{"formula": "Au2CrO2", "sg": "P-3m1, trigonal", "case": "-1% (0001) biaxial strain", "xc": "r2SCAN+rVV10", "remark": "doubtful: the k-mesh, or the interpolation on it, may be too coarse", "magnetic moment [μB/atom]": 0.5}
{"formula": "CoNiRh8", "sg": "P2/m, monoclinic", "xc": "PBEsol", "magnetic moment [μB/atom]": 0.3}
{"formula": "FeInRh2", "sg": "P4/mmm, tetragonal", "case": "at a pressure of 3 GPa", "xc": "vdW-DF2", "magnetic moment [μB/atom]": 1.1}
{"formula": "AuBa2CuO4", "sg": "P4/mmm, tetragonal", "xc": "mBEEF", "magnetic moment [μB/atom]": 0.0}
{"formula": "Ca2N2Ni", "sg": "I4/mmm, tetragonal", "xc": "r2SCAN+rVV10", "magnetic moment [μB/atom]": 0.0}
{"formula": "CrRuTaZr", "sg": "P4mm, tetragonal", "xc": "LAK", "magnetic moment [μB/atom]": 0.2}
{"formula": "GeSn5V6", "sg": "P3m1, trigonal", "xc": "PBEsol", "remark": "doubtful", "magnetic moment [μB/atom]": 0.1}
{"formula": "γ′-AlNi3", "sg": "Pm-3m, cubic", "case": "+1.2% (110) biaxial strain", "xc": "SOGGA", "magnetic moment [μB/atom]": 0.2, "measured": "unstrained AlNi3 (Pm-3m): saturation moment per atom 0.0563 μB (magnetization measurement)"}
{"formula": "Cu3O4Zn", "sg": "Pmm2, orthorhombic", "xc": "r2SCAN", "magnetic moment [μB/atom]": 0.3}
{"formula": "CrCuO2", "sg": "Cmcm, orthorhombic", "case": "+3% axial strain along [100] at fixed cross-section", "xc": "LDA", "magnetic moment [μB/atom]": 0.0}
{"formula": "HfV2Mn3", "sg": "P4/mmm", "xc": "r2SCAN", "remark": "doubtful", "magnetic moment [μB/atom]": 0.5}
{"formula": "BaMnOS", "sg": "P21/m, monoclinic", "case": "-1% (010) biaxial strain", "xc": "PBEsol", "remark": "doubtful: it relaxed to a cell whose proportions differ from the given one's by over 8%", "magnetic moment [μB/atom]": 0.0}
{"formula": "CuEu2P2Pd", "sg": "P-6m2, hexagonal", "case": "at the lattice parameters of Ca2PdCuP2", "xc": "PBEsol", "magnetic moment [μB/atom]": 2.3}
{"formula": "Mn2PtGe", "sg": "P4/mmm", "case": "-3.6% uniaxial strain along [100]", "xc": "SCAN", "magnetic moment [μB/atom]": 2.0}
{"formula": "F6FeLi", "sg": "P312, trigonal", "xc": "r2SCAN+SOC", "magnetic moment [μB/atom]": 0.4}
{"formula": "Al3MnNi2", "sg": "P4/mmm, tetragonal", "xc": "r2SCAN", "magnetic moment [μB/atom]": 0.5}
{"formula": "Ca3Fe2PbO9", "sg": "P-3m1", "case": "on the lattice of Ba3Fe2PbO9", "xc": "mBEEF", "magnetic moment [μB/atom]": 0.5}
{"formula": "Co2NiAl", "sg": "P4/mmm", "case": "-3% uniaxial strain along [110]", "xc": "mBEEF", "magnetic moment [μB/atom]": 0.7}
{"formula": "Co4Si", "sg": "I4/m, tetragonal", "xc": "HSE06", "magnetic moment [μB/atom]": 1.4}
{"formula": "AlMn2Si", "sg": "Immm, orthorhombic", "xc": "LDA", "magnetic moment [μB/atom]": 0.9}
{"formula": "CoNbNi3Rh", "sg": "R3m, rhombohedral", "xc": "r2SCAN", "remark": "not the ground state", "magnetic moment [μB/atom]": 0.5}
{"formula": "NaBVO4", "sg": "I-4", "xc": "LDA+U", "magnetic moment [μB/atom]": 0.1}
{"formula": "MnRh2Al3", "sg": "P4/mmm", "case": "-1.5% biaxial strain in the (001) plane", "xc": "HSE06", "magnetic moment [μB/atom]": 0.5}
{"formula": "CrSc5", "sg": "Cmmm, orthorhombic", "xc": "AM05", "remark": "not the ground state", "magnetic moment [μB/atom]": 0.6}